Simulation summary

Calculations on LaBF6 (space group #4) with r2SCAN+rVV10 yield a density of 4.27 g/cm^3 and an atomisation energy per atom of 5.73 eV per atom.